DFT results

- Fr2CuAgO4 (Amm2): r2SCAN meta-GGA (remark: doubtful: two programs disagree under PBEsol) electron effective mass 2.99 electron masses
- GaTaO4 (F-43m): mBEEF electron effective mass 0.74 electron masses
- MgP2O6 (P-31m): r2SCAN meta-GGA electron effective mass 0.46 electron masses
- K2SbO3F (#107): r2SCAN meta-GGA electron effective mass 0.46 electron masses
- rubidium thallium indium oxide Rb2TlInO4 (#10): r2SCAN meta-GGA electron effective mass 0.31 electron masses
- yttrium scandium oxide YSc3O8 (#8): r2SCAN meta-GGA electron effective mass 1.57 electron masses
- cadmium tin bromide CdSnBr6 (#148): r2SCAN meta-GGA electron effective mass 0.37 electron masses
- barium rhodium vanadium oxide Ba2RhVO6 (#225): HSE06 hybrid DFT (remark: doubtful) electron effective mass 0.33 electron masses
- magnesium cadmium zinc sulfide MgCd2Zn3S6 (#156): mBEEF electron effective mass 0.22 electron masses
- Ag2SiTe3 (#15): AK13 electron effective mass 0.13 electron masses
- Li2PbSnS2Se2 (C2): DFT (PBEsol) electron effective mass 0.41 electron masses
- Al6GaP4As3 (#160): DFT (PBEsol) electron effective mass 0.33 electron masses
- magnesium lead zinc selenide MgPb2ZnSe4 (#111): r2SCAN meta-GGA electron effective mass 0.30 electron masses
- Pb2Mg2S3Se (#166): HSE06 hybrid DFT electron effective mass 0.36 electron masses
- barium strontium hafnium oxide BaSr2Hf3O9 (#123): DFT (PBEsol) electron effective mass 0.46 electron masses
- strontium calcium sulfide SrCa2S3 (#164): mBJ electron effective mass 0.50 electron masses